{"formula": "Na6CdF8 (sodium cadmium fluoride)", "sg": "Fm-3m, No. 225", "xc": "r2SCAN", "nearest neighbours (Cd–F) [Å]": 2.20, "nearest neighbours (Na–F) [Å]": 2.33}
{"formula": "LaCuSnSe3", "sg": "P21/m", "xc": "r2SCAN+rVV10", "nearest neighbours (Cu–Se) [Å]": 2.46, "nearest neighbours (Sn–Se) [Å]": 2.80, "nearest neighbours (La–Se) [Å]": 3.06}
{"formula": "ZrMnGe (zirconium manganese germanide)", "sg": "Pnma, No. 62", "xc": "r2SCAN", "nearest neighbours (Mn–Ge) [Å]": 2.53, "nearest neighbours (Zr–Ge) [Å]": 2.79}
{"formula": "Tl2Bi2US6", "sg": "C2/m", "xc": "r2SCAN+rVV10", "nearest neighbours (U–S) [Å]": 2.72, "nearest neighbours (Bi–S) [Å]": 2.81, "nearest neighbours (Tl–S) [Å]": 3.18}
{"formula": "Ti-Mn-Rh compound Ti6Mn5Rh", "sg": "Immm, No. 71", "xc": "r2SCAN", "nearest neighbours (Ti–Mn) [Å]": 2.55, "nearest neighbours (Ti–Rh) [Å]": 2.64}
{"formula": "Mg-Pd-Cu compound Mg5Pd6Cu", "sg": "Immm, No. 71", "xc": "r2SCAN", "nearest neighbours (Pd–Cu) [Å]": 2.67, "nearest neighbours (Mg–Pd) [Å]": 2.68}
{"formula": "Rb2CuHgBr6 (rubidium copper mercury bromide)", "sg": "P21/c, No. 14", "xc": "r2SCAN+U+rVV10", "nearest neighbours (Cu–Br) [Å]": 2.44, "nearest neighbours (Hg–Br) [Å]": 2.51, "nearest neighbours (Rb–Br) [Å]": 3.44}
{"formula": "Tb9Sb5O5", "sg": "P4/n, No. 85", "xc": "r2SCAN", "nearest neighbours (Tb–O) [Å]": 2.20, "nearest neighbours (Tb–Sb) [Å]": 3.10}
{"formula": "C18H16Cl4N2O2", "sg": "P-1, No. 2", "xc": "r2SCAN+rVV10", "nearest neighbours (H–O) [Å]": 1.02, "nearest neighbours (C–H) [Å]": 1.08, "nearest neighbours (C–N) [Å]": 1.31, "nearest neighbours (C–O) [Å]": 1.32, "nearest neighbours (C–C) [Å]": 1.38, "nearest neighbours (C–Cl) [Å]": 1.72}
{"formula": "Ti-Al-Sn compound Ti4AlSn", "sg": "C2/m, No. 12", "xc": "r2SCAN", "nearest neighbours (Ti–Ti) [Å]": 2.78, "nearest neighbours (Ti–Al) [Å]": 2.83, "nearest neighbours (Ti–Sn) [Å]": 2.88}
{"formula": "Mn2RhSe4 (manganese rhodium selenide)", "sg": "C2/m, No. 12", "xc": "r2SCAN", "nearest neighbours (Mn–Se) [Å]": 2.49, "nearest neighbours (Rh–Se) [Å]": 2.52}
{"formula": "KTlSnBr6 (potassium thallium tin bromide)", "sg": "P-31c, No. 163", "xc": "r2SCAN+rVV10", "nearest neighbours (Sn–Br) [Å]": 2.63, "nearest neighbours (K–Br) [Å]": 3.26, "nearest neighbours (Tl–Br) [Å]": 3.27}